DFT results

At the r2SCAN+rVV10 level, CsGaS2-mC16 shows a mean on site force constant (Cs) of 24 N/m, a mean on site force constant (Ga) of 197 N/m and a mean on site force constant (S) of 123 N/m.
At the r²SCAN level, SmB3O6 (space group C2/c) shows a mean on site force constant (Sm) of 213 N/m, a mean on site force constant (B) of 593 N/m and a mean on site force constant (O) of 396 N/m.
At the r2SCAN+U level, SrCoP2O7 (space group P2_1/c) shows a mean on site force constant (Sr) of 107 N/m, a mean on site force constant (Co) of 173 N/m, a mean on site force constant (P) of 1018 N/m and a mean on site force constant (O) of 356 N/m.
According to r2SCAN+rVV10, Zn2SiTe4 (space group I-42m) has a mean on site force constant (Zn) of 86 N/m, a mean on site force constant (Si) of 184 N/m and a mean on site force constant (Te) of 117 N/m.
According to r2SCAN+U, MgCo2(PO4)2 (space group P21/c) has a mean on site force constant (Mg) of 144 N/m, a mean on site force constant (Co) of 209 N/m, a mean on site force constant (P) of 1016 N/m and a mean on site force constant (O) of 350 N/m.
At the r²SCAN level, EuCO3 (space group Pnma) shows a mean on site force constant (Eu) of 105 N/m, a mean on site force constant (C) of 875 N/m and a mean on site force constant (O) of 369 N/m.
At the r²SCAN level, KPF6 (space group R-3) shows a mean on site force constant (K) of 30 N/m, a mean on site force constant (P) of 880 N/m and a mean on site force constant (F) of 230 N/m.
At the r2SCAN+U level, monoclinic Li2Mn(SO4)2 shows a mean on site force constant (Li) of 62 N/m, a mean on site force constant (Mn) of 134 N/m, a mean on site force constant (S) of 1263 N/m and a mean on site force constant (O) of 368 N/m.
At the r²SCAN level, Nb6Co16Si7 (space group Fm-3m) shows a mean on site force constant (Nb) of 156 N/m, a mean on site force constant (Co) of 218 N/m and a mean on site force constant (Si) of 221 N/m.
According to r²SCAN, RbCdPO4 (space group P2_1/m) has a mean on site force constant (Rb) of 39 N/m, a mean on site force constant (Cd) of 135 N/m, a mean on site force constant (P) of 960 N/m and a mean on site force constant (O) of 302 N/m.
At the r2SCAN+rVV10 level, NbSe2Cl2 (space group P-1) shows a mean on site force constant (Nb) of 310 N/m, a mean on site force constant (Se) of 175 N/m and a mean on site force constant (Cl) of 89 N/m.
According to r2SCAN+rVV10, C8H10CoN4O6S2 (space group P-1) has a mean on site force constant (Co) of 144 N/m, a mean on site force constant (C) of 800 N/m, a mean on site force constant (O) of 451 N/m, a mean on site force constant (N) of 806 N/m, a mean on site force constant (H) of 238 N/m and a mean on site force constant (S) of 219 N/m.
At the r²SCAN level, KInP2O7 (space group P2_1/c) shows a mean on site force constant (K) of 31 N/m, a mean on site force constant (In) of 291 N/m, a mean on site force constant (P) of 1032 N/m and a mean on site force constant (O) of 364 N/m.
According to r²SCAN, CdGeAsP (space group I212121) has a mean on site force constant (Cd) of 92 N/m, a mean on site force constant (Ge) of 189 N/m, a mean on site force constant (As) of 164 N/m and a mean on site force constant (P) of 164 N/m.
According to r²SCAN, NaInS2 (space group R-3m) has a mean on site force constant (Na) of 33 N/m, a mean on site force constant (In) of 118 N/m and a mean on site force constant (S) of 100 N/m.
According to r2SCAN+U, CaVP2O7 (space group P-1) has a mean on site force constant (Ca) of 114 N/m, a mean on site force constant (V) of 201 N/m, a mean on site force constant (P) of 1031 N/m and a mean on site force constant (O) of 363 N/m.